DFT results

WCo<sub>7</sub> (space group No. 25) was studied in r2SCAN, where its net moment equals 1.38 μB/atom. Within PBE, MnNiAl (space group P63/mmc) (+1% uniaxial strain along [1-100]) is found to have a net moment of 1.08 μB/atom. Within PBE, Cd<sub>5</sub>MnSe<sub>2</sub>Te<sub>4</sub> (space group No. 8) is found to have a net moment of 0.42 μB/atom. Within PBE, MnPdTe<sub>2</sub> (space group No. 164) is found to have a net moment of 0.87 μB/atom. Li3FeB3O7 (space group P-1) was studied in PBE+U, where its net moment equals 0.00 μB/atom. Within revPBE, RuFe5Pt2 (space group Cmmm) (+0.75% shear strain between [100] and [010]) is found to have a net moment of 1.80 μB/atom. Within PBEsol, nickel aluminum oxide spinel (+1.5% uniaxial strain along [110], other dimensions held) is found to have a net moment of 0.29 μB/atom. AlFeO<sub>3</sub> (space group No. 161) was studied in r2SCAN (remark: not the ground state), where its net moment equals 1.00 μB/atom. Experiment gives AlFeO3 (orthorhombic, Pna21) a saturation moment per atom of 0.08 μB (powder, approximate, spontaneous magnetization per Fe). Within PBE, CdCu<sub>2</sub>O<sub>3</sub> (space group No. 119) is found to have a net moment of 0.32 μB/atom. Within HSE06, HfTiV<sub>2</sub>O<sub>8</sub> (space group No. 44) (-0.8% biaxial strain in the (001) plane) is found to have a net moment of 0.17 μB/atom. Within PBEsol, PdCo2RuGe2 (space group P-6m2) (at 20 GPa) is found to have a net moment of 0.00 μB/atom. CuF<sub>2</sub> (cupric fluoride) (space group No. 61) (+1% uniaxial strain along [100], other dimensions held) was studied in rVV10, where its net moment equals 0.00 μB/atom. Fe<sub>2</sub>Co<sub>3</sub>Ni<sub>3</sub> (space group No. 47) (+4.5% biaxial strain in the (001) plane, other dimensions held) was studied in PBE, where its net moment equals 1.57 μB/atom. Pt<sub>5</sub>Co<sub>4</sub>Pd (space group No. 83) was studied in r2SCAN, where its net moment equals 1.07 μB/atom. Within optB88-vdW, WVS4 (space group P-6m2, No. 187) (biaxial ε_∥ = +1%, (0001) plane) is found to have a net moment of 0.10 μB/atom. Within r2SCAN, Fe<sub>3</sub>Co<sub>4</sub>Pt (space group No. 139) is found to have a net moment of 1.99 μB/atom. MnFePtCo (space group No. 99) (+2.4% biaxial strain in the (100) plane, other dimensions held) was studied in PBEsol (remark: doubtful), where its net moment equals 0.00 μB/atom. WCrO<sub>6</sub> (space group No. 123) was studied in PBE, where its net moment equals 0.03 μB/atom. Within LDA, a 2D slab of VSSe is found to have a net moment of 0.00 μB/atom. FeMo (space group No. 221) was studied in r2SCAN, where its net moment equals 1.07 μB/atom. Within vdW-DF-cx, V<sub>2</sub>MnCo (space group No. 123) is found to have a net moment of 0.34 μB/atom. Within HSEsol, Mn2SeTe (space group C222) is found to have a net moment of 0.00 μB/atom. Within r2SCAN, Co<sub>2</sub>CuAl<sub>3</sub> (space group No. 12) (-3.6% biaxial strain in the (001) plane) is found to have a net moment of 0.33 μB/atom. Fe<sub>6</sub>PtAu (space group No. 123) (+0.75% uniaxial strain along [110]) was studied in PBEsol, where its net moment equals 2.02 μB/atom. CrTaO<sub>4</sub> (chromium(III) tantalate) (space group No. 109) (+3% biaxial strain in the (001) plane, other dimensions held) was studied in PBEsol, where its net moment equals 0.50 μB/atom. NbV<sub>2</sub>MoSe<sub>6</sub> (space group No. 146) was studied in PBEsol, where its net moment equals 0.12 μB/atom. Na2Ni4Zn2O7 (space group P42nm) was studied in r2SCAN, where its net moment equals 0.00 μB/atom. Mn<sub>2</sub>Fe<sub>2</sub>Co<sub>10</sub>NiPd (space group No. 139) (-2% biaxial strain in the (001) plane) was studied in PBEsol, where its net moment equals 1.27 μB/atom. Within PBE, CuCrAsI (space group No. 160) (+3% biaxial strain in the (0001) plane) is found to have a net moment of 0.75 μB/atom. VSn2S2Se4 (space group Cm) (+0.75% biaxial strain in the (001) plane) was studied in LDA, where its net moment equals 0.09 μB/atom. Within LDA, Mn<sub>3</sub>CuAs<sub>2</sub> (space group No. 99) (+1.2% uniaxial strain along [110]) is found to have a net moment of 1.17 μB/atom. Within LAK, Mn<sub>2</sub>NiAuPb<sub>2</sub> (space group No. 160) is found to have a net moment of 1.35 μB/atom.